r2SCAN+SOC run on RuLuNaH6 [F-43m], neutral point defect V_{Lu}, 36-atom host supercell finished: net spin magnetisation per cell = 2.989 μB, largest single-site spin moment (m_max) = 0.620 μB, highest atom-resolved orbital moment m_L in absolute value = 0.031 μB